Computed values

Formula, Symmetry, System, Method, Remark, Result
zinc blende CdTe, F-43m, "(P(Te) + V(Te)) complex, charge +1, atom: Te with 4 Cd at 2.76 to 2.88 Å, 4.7 Å from the defect", DFT (r2SCAN), -, Te Bader charge q (ground state) -0.59 e; Bader charge difference Δq of Te (defective minus pristine crystal) 0.01 e
amorphous In-Ga-Zn oxide (In:Ga:Zn = 1:4:1), -, "In atom (bonded to 6 O; 2.84 Å from the defect) at interstitial H (charge +1; as a hydroxyl; nearest metals Zn at 2.4 Å, Ga at 2.5 Å, Ga at 2.5 Å, In at 2.7 Å and In at 2.8 Å)", LAK on r2SCAN geometries, "such values missed their lab check, which had only other elements; a learned potential made the glass", indium-115 quadrupolar coupling C_Q -215 MHz
OH-terminated α-cristobalite SiO₂(101) with 4.9 single Si-OH groups per nm², -, "band of the C-H stretch of CH bonded to two C and Ru (5 modes per cell) at the reacting site before the step O-Ru(C5H5)(CO)2* + H2O → O-Ru(OH)(CO)2* + CpH (earlier: RuCpEt(CO)2 binds at O-H and loses Et as C2H6), simulation cell of 1.6 nm²", r2SCAN+rVV10, -, mean length of the bonds involved in the stretch 1.080 Å; bond-projected interatomic force constant in Cartesian coordinates 34.3 eV/Å²
shorted MIM capacitor with a wurtzite Al₀.₆₇Sc₀.₃₃N(0001) dielectric and Mo(110) electrodes, -, "8 cation planes thick, ordered alloy with zigzag chains of the rarer cation, bcc Mo strained to fit the film, single domain, with Si in place of all the outermost cations at its top interface, polarized toward the top interface", r2SCAN+rVV10, not checked against measurements, "polarization along the film normal for the mid-film geometry at zero electric field, with respect to the layered hexagonal structure 111.4 μC cm⁻²; displacement field D in the middle of the film 114.3 μC cm⁻²; out-of-plane strain ε_zz in the middle of the film (vs. bulk at the same in-plane lattice constants) 0.7 %; average out-of-plane polar displacement of cations relative to anions in the bulk 0.50 Å"
dissociation of adsorbed CH₃CH(CH₃)OH to adsorbed CH₃CH(CH₂)OH and H on Mo(110) with 2.3 preadsorbed acetylacetonate ligands per nm², -, "1.75 nm² cell, acac: acetylacetonate", harmonic transition-state theory on RPBE//rev-vdW-DF2, "the layer has a lower arrangement that the search missed; any barrier to entering the layer is left out; may be too fast, as any rise to the separated fragments isn't counted", "base-10 logarithm of the reaction probability per incident gas molecule at 300 °C, if not blocked by the layer -19.6"
near-interface V_As at the cation-terminated In₀.₅Ga₀.₅As(001)/Al₂O₃ interface, -, "interface 1 (Al₂O₃ on the upper cation-terminated (001) face of In₀.₅Ga₀.₅As), 7.9 Å into In₀.₅Ga₀.₅As, bonded to 2 Ga + 2 In", DFT (r2SCAN), one site in one model; the same calculation in HSE06 missed its lab check, U_eff (q = +1) 1.29 eV
"freestanding (100)-oriented HfO₂ thin film 6 cation layers thick, cut from the ferroelectric orthorhombic Pca2_1 phase", -, "polar along c, each face carrying 1 H₂O per 25 Å² surface cell", HSE06 on r2SCAN+rVV10 geometries, not checked against measurements; the bare film is only metastable; sensitive to the arrangement of H, "change in ionization potential relative to the bare film (from the bulk VBM, averaged over both surfaces) -0.81 eV"
H-terminated Ge(100)-(2×1) (one H per dimer atom), -, "etch step (*Ge)GeH3 + *Ge-H → *Ge + *Ge + GeH4(g) (GeH4 leaving, with a neighbour's H; once the site has reacted with 2 H2), in-plane cell area of 1.28 nm²", HSE06-D3(BJ)//r2SCAN+rVV10 with a ωB97M-V cluster correction, r2SCAN+rVV10 missed its lab check on desorption; may include the relief of strain in an etched pit, energy change on reaction to the separated products 1.80 eV; desorption energy E_des of the volatile product 0.36 eV
"hydroxylated wurtzite ZnO(0001), with 5.6 bridging OH per nm²", -, "surface Zn atom (bonded to 4 O; 1.2 Å below the adsorbate-free surface's top heavy atom; one of 2 alike) beside intact adsorbed ClF3, coverage 0.92 per nm²", HSE06 ΔSCF on r2SCAN+rVV10 geometries, "its lab check passed, but had no case like this; the slab has an unscreened polarization field; partly dissociated, with a bond stretched by over 18%; the slab's own field lowers the top's lines by roughly 0.2 eV against the substrate's; at best metastable, as a reacted form is lower; a bond of the surface opens", Zn 2p3/2 relative binding energy (substrate line set to zero) 0.71 eV
reaction TiO(CH3CH(CH3)O)3* → Ti(CH3CH(CH3)O)3* + O* on N/Ti-terminated TiN(100), -, -, harmonic transition-state theory on r2SCAN+rVV10//rev-vdW-DF2, the same calculation in rev-vdW-DF2 missed its lab check on barriers, log10 of the rate constant of the forward reaction in s⁻¹ at 200 °C -15.1; log10 of the rate constant of the forward reaction in s⁻¹ at 300 °C -10.0; log10 of the rate constant of the forward reaction in s⁻¹ at 400 °C -6.4
clean RuAl(110) surface, -, "ordered monolayer of the thiol C11H25NS (R-SH → RS* + ½ H2, R = 11-aminoundecyl), coverage 3.99 molecules nm⁻², 1 per surface cell", rev-vdW-DF2, not checked against measurements; r2SCAN+rVV10's magnetism here may be an artefact, "per-molecule reaction energy ΔE_r (from the uncoated surface and gaseous reactant, ΔE_r < 0 favorable) -3.15 eV; area-normalized reaction energy with respect to the uncoated substrate and the vapor (negative values favorable) -12.6 eV/nm²; surface work function prior to functionalisation 4.97 eV"
Ta, Im-3m, "interstitial N at the 1/2⟨111⟩ screw dislocation, Burgers vector 1/2⟨111⟩, line along ⟨111⟩, one defect per 8.5 Å of line", DFT (PBEsol), -, "nearest-neighbor distance of N in the bulk 2.01 Å; net charge on the nitrogen atom from Löwdin population analysis, in the bulk -0.58 e"
HfZrO₄ (hafnium zirconium oxide), Pc, "(Y(Hf) + V(O)) complex, polar orthorhombic phase, Hf and Zr in alternate (001) planes, charge -1, on the O site with 2 Hf at 2.12 to 2.24 Å and 2 Zr at 2.15 to 2.26 Å, atom: Y with 7 O at 2.17 to 3.03 Å, part of the defect", r2SCAN ΔSCF, "such values missed their lab check, which had only other elements", "ΔE_B(Y 3d) relative to Y_Hf (q = -1) -0.29 eV; initial-state term of ΔE_B(Y 3d) (reference: Y on the Hf site, defect charge -1) 0.11 eV; Y 3d XPS shift due to final-state effects (referenced to yttrium substituting for hafnium in the -1 charge state) -0.40 eV"
"aqueous OH⁻ attack on the Si-H bond of Si(SiH₃)₂(OH)-H, a cluster model of silicon, in the presence of N(CH₃)₄⁺", -, "with 3 extra water molecules treated explicitly, 1 mol L⁻¹ preassembled etchant, via an associative pathway", r2SCAN-D4/SMD//B3LYP-D4, this method missed its lab check, "Gibbs free energy of association of the separated reactants into the reactant complex at 25 °C -24.2 kJ mol⁻¹; first transition-state free energy with respect to infinitely separated reactants (silicon–oxygen bond formation and hydrogen transfer, 25 °C) 26.6 kJ mol⁻¹; free-energy difference at 25 °C (first intermediate, an adduct, minus separated reactants) 10.4 kJ mol⁻¹; ΔG of the second intermediate vs. separated reactants (bond broken, new group bound to the center, 25 °C) 7.7 kJ mol⁻¹; Gibbs free energy change from the separated reactants to the product complex at 25 °C -100.2 kJ mol⁻¹"
amorphous InGaZnO4 of low density (5.24 g/cm³), -, "O atom (bonded to 2 Ga and 2 Zn; 3.84 Å from the defect) at an O vacancy with one H 2.6 Å away (charge -1; as H on metal; the missing O was bonded to 2 In and 2 Zn; the metals nearest to the vacant site are In at 1.6 Å, In at 2.0 Å, Zn at 2.2 Å, Zn at 2.3 Å and Ga at 3.4 Å)", HSE06 on r2SCAN geometries, "such values missed their lab check; a learned potential made the glass; metals trap two of the electrons, and in HSE06 such forms are almost never as stable as charge +1", oxygen-17 quadrupolar coupling C_Q 3.88 MHz
amorphous ternary oxide containing indium and zinc in a mole ratio of 1 to 5, -, "O atom (bonded to 2 In and 2 Zn; 2.83 Å from the defect) at interstitial H (charge +1; as a hydroxyl; nearest metals Zn at 2.4 Å, Zn at 2.5 Å, Zn at 2.5 Å, Zn at 2.6 Å and Zn at 2.6 Å)", LAK on r2SCAN geometries, such values missed their lab check; a learned potential made the glass; includes a lasting rearrangement of the glass, oxygen-17 quadrupolar coupling C_Q 3.57 MHz
gas-phase ligand-exchange reaction NbI₅ + BCl₃ → NbClI₄ + BCl₂I, -, -, PBE0-D3(BJ)//ωB97X-D3(BJ), not checked against measurements, H(TS) − ΣH(isolated starting reactants) at 298 K for step 1 of 2 on the singlet path 1.0 kJ mol⁻¹
cubic Y₂O₃, Ia-3, "(Hf(Y) + V(Y)) complex, charge -1, spin 1/2, on the Y site with 6 O at a mean 2.28 Å and the Y site with 6 O at a mean 2.28 Å, about C1 symmetry, nucleus: Hf with 6 O at 1.98 to 2.27 Å, part of the defect, 5.67 Å from the atom with the most spin", r2SCAN on HSE06 geometries, this charge is never the stable one, N↑ − N↓ in the atom's Voronoi cell 0.000 electrons
pristine (0001) facet of β-phase Si₃N₄, -, "C atom (bonded to 2 H, C and Al, and to Si of the surface) of intact adsorbed AlEt3, coverage = 0.67/nm2", r2SCAN+rVV10, "the surface is metastable, as it has a lower form; at best metastable, as a reacted form is lower", shortest C–H bond length 1.10 Å; max. C-H bond distance 1.11 Å; d_C-C 1.53 Å; C–Al bond length 2.29 Å; adsorbate–surface C–Si bond length 1.90 Å; vertical distance above the highest heavy atom of the adsorbate-free surface 1.4 Å
4H-SiC, P6₃mc, "(S(C) + Oᵢ) complex, 4H polytype, charge +1, spin 1/2, on the quasi-cubic site of C, about C1 symmetry, nucleus: S with 4 Si at 2.17 to 2.30 Å, part of the defect, 5.59 Å from the atom with the most spin", hybrid DFT (HSE06), this charge is never the stable one; the isotropic part lacks core polarization, ³³S HFC tensor principal component (smallest in magnitude) 0.42 MHz; ³³S A-tensor eigenvalue with the middle absolute value 0.43 MHz; largest-magnitude principal component of A(³³S) 0.84 MHz
defect complex V_O + 2 F near the heterointerface of an amorphous HfO₂ film on amorphous InGa₃Zn₂O₈, -, 0.1 angstroms inside the HfO₂ (amorphous) from interface 2, hybrid DFT (HSE06), one site in one model; the defect moves or rebonds away from this site; a lower structure may be missing; includes a wider rearrangement of the stack; not checked against measurements, "dissociation energy into 2 separate interstitial F atoms 4.0 Å into amorphous HfO₂ (positive if bound), Fermi level at the valence band maximum of amorphous InGa₃Zn₂O₈ 2.63 eV"
thermal atomic layer deposition of Ni on Ni(111) using Ni(tmeda)Cl₂ followed by (CH₃)₃CNH₂, -, "doses: 10 Pa for 2 s then 100 Pa for 10 s, with 5 s purges, tmeda: tetramethylethylenediamine", a mean-field microkinetic model on optB88-vdW//rev-vdW-DF2 (worse than guessing on published processes), "this model missed its lab check; the model has no sink for the precursor's carbon, so any that stays limits growth; no growth of Ni, with solid C favoured; that may be false, as this functional puts deposition too far uphill; not yet steady", net growth per cycle (GPC) of Ni at 400 °C 0.073 atoms/nm²
"breaking of the Si-Ge bond in a cluster model of SiGe, SiH(GeH₃)₂-GeH₃, by HF with H₃O⁺ participation in the aqueous phase", -, "direct reaction with 1 M pre-associated etchant without forming an adduct, 3 extra explicit solvent waters", PBE0-D3(BJ)/SMD//B3LYP-D4, this method missed its lab check; the change with temperature is unreliable; a lower path may exist; ωB97M-V's barriers for Ge and SiGe are far above those from measured etch rates, log10 of the Eyring rate constant per bond (s⁻¹) at 80 °C and 1 M preassociated etchant -9.9
rutile TiO2, -, potassium atom occupying a titanium lattice site, hybrid DFT (HSE06), the host's gap is unsure, (+1/-1) CTL below the CBM 2.77 eV
C₂O₄²⁻ coordination to aqueous [Ce(C₂O₄)(H₂O)₇]⁺ forming [Ce(C₂O₄)₂(H₂O)₄]⁻ with loss of 3 H₂O, -, "ligand, in any protonation state: oxalate", ωB97M-V/C-PCM//B3LYP-D4 with no outer waters, the same calculation in ωB97M-V/SMD missed its lab check, base-10 logarithm of the binding constant K at 25 °C 15.7
gas-phase ligand-exchange reaction Zr(CH₃)₂Cl₂ + Al(CH₃)₃ → Zr(CH₃)₃Cl + Al(CH₃)₂Cl, -, -, PW6B95-D3(BJ)//ωB97X-D3(BJ), not checked against measurements, ΔH_r(T = 298 K) 36.8 kJ mol⁻¹
B1-MgO/B1-ZnO (111) superlattice, -, "alternating 1 and 1 cation layers, zero stress, space group R-3m, pseudocubic axes with a ≤ b ≤ c", DFT (PBEsol), the same calculation in PBEsol on the r2SCAN+rVV10 structure missed its lab check, optical relative permittivity parallel to a 4.03; ε^∞_bb 4.03; high-frequency dielectric constant along c 4.03
monoclinic intermetallic CuAl, C2/m, "(Fᵢ + V(Cu)) complex, vacant Cu 4i site, closest neighbor Al (2.38 Å), cell angle β = 125°", DFT (r2SCAN), -, point-defect relaxation volume from a 240-site supercell calculation 3.1 Å^3; d_min(defect–Al) 1.80 Å; separation between the F defect and the vacancy center 1.56 Å; net atomic charge of the F defect atom from Bader analysis -1.05 e
rhombohedral LiTaO₃ (lithium tantalum oxide), R3c, "(01-12)-oriented surface, LiNbO3-type structure, 18.7 Å slab, relaxed in the 1×1 cell, cut between atomic planes 1.03 Å apart, with Li outermost on one side and O on the other, on the side cut with Li outermost, for the Ta atom 1.89 Å below the outermost atom", DFT (r2SCAN), may depend on the slab's thickness, outward displacement from the ideal bulk position 0.15 Å; magnitude of the lateral shift from the unrelaxed bulk position 0.05 Å; q_Bader 2.93 e; shortest tantalum-oxygen distance 1.836 Å
amorphous ternary oxide containing gallium and zinc in a mole ratio of 1 to 2, -, "O atom (bonded to 3 Ga; 3.53 Å from the defect) at interstitial H (charge +1; as a hydroxyl; nearest metals Ga at 2.4 Å, Zn at 2.5 Å, Zn at 2.5 Å, Zn at 2.7 Å and Zn at 2.7 Å)", DFT (r2SCAN), "not checked against measurements; a learned potential made the glass; includes a lasting rearrangement of the glass; without the cell's charged background, about 0.2 eV higher per unit of positive charge; with the core hole its sign may differ", "initial-state oxygen 1s core-electron binding energy minus its mean value in the film without defects 0.01 eV; O 1s binding energy shift without final-state effects, relative to the same atom in the absence of the defect 0.15 eV"
cubic BN, -, "N(B) defect, charge +1, spin 1/2, about C3v symmetry, nucleus: B with 4 N at 1.51 to 1.57 Å, 1.51 Å from the atom with the most spin, mean of 3 alike", r2SCAN on HSE06 geometries, "the sign means little, as η is near 1", ¹¹B quadrupolar coupling constant C_Q -0.34 MHz
gas-phase dissociative ionization e⁻ + Si(OMe)3(acac) → Si(OMe)2(acac) + OCH3⁺ (rearranged) + 2 e⁻, -, acac: acetylacetonato, PBE0-D3(BJ)//ωB97X-D3(BJ), not checked against measurements, thermodynamic threshold energy at 0 K 10.12 eV